First-principles data

ωB97M-V/SMD//B3LYP-D4 predicts that the cleavage of the Ge–Ge bond in the Ge cluster model Ge(GeH3)2(OH)-GeH3 by aqueous HF2⁻ (3 additional explicit water molecules, 1 M etchant, direct pathway without adduct formation) (remark: this method missed its lab check; the change with temperature is unreliable; ωB97M-V's barriers for Ge and SiGe are far above those from measured etch rates) has a ΔG‡ at 80 °C (maximum rise in G from the reactants or any prior minimum) of 145.7 kJ mol⁻¹ and a base-10 logarithm of the per-bond Eyring rate in s⁻¹ at 80 °C and an etchant concentration of 1 mol L⁻¹ of -8.7.